{"formula": "LuFe4B", "sg": "P6/mmm, hexagonal", "xc": "r²SCAN", "magnetic moment [μ_B/atom]": 1.40, "experimental value": "saturation moment per atom = 0.87 μB (CeCo4B type, 4.2 K)"}
{"formula": "AlB2-type ScB2", "xc": "r²SCAN", "magnetic moment [μ_B/atom]": 0.00}
{"formula": "Ta3Cr3N", "sg": "Fd-3m, cubic", "xc": "r²SCAN", "magnetic moment [μ_B/atom]": 0.11}
{"formula": "HgCd4S5", "sg": "R3m, rhombohedral", "xc": "HSE06+D3", "magnetic moment [μ_B/atom]": 0.00}
{"formula": "Lu2Se2S", "sg": "Immm, orthorhombic", "xc": "r²SCAN+rVV10", "magnetic moment [μ_B/atom]": 0.00}
{"formula": "Y3Pt", "sg": "Pnma, orthorhombic", "xc": "r²SCAN", "magnetic moment [μ_B/atom]": 0.14}
{"formula": "MnGeO3 ilmenite", "xc": "r²SCAN+U", "magnetic moment [μ_B/atom]": 0.00}
{"formula": "Cd5TeSe4", "sg": "I-4, tetragonal", "xc": "r²SCAN+rVV10", "magnetic moment [μ_B/atom]": 0.00}